Calculated properties

Within r2SCAN+rVV10, the reaction Si-O + HBr → Si-Br + H-O of one molecule with one Si-O bond in ordinary-density a-SiO2 constructed with a bond-switching algorithm (at one 1.64 Å bond picked for a low transition state, with the attacked Si bonded to 4 O, and the leaving O to 2 Si at an angle of 113° to the bond, at the transition state) (remark: the glass is a bond-switching model; the highest of 2 saddles) is found to have a Bader charge of the attacked Si of 3.12 e, a Bader charge of the leaving O of -1.50 e, a Bader charge of the molecule's Br of -0.65 e and a Bader charge of the transferred H of 0.66 e.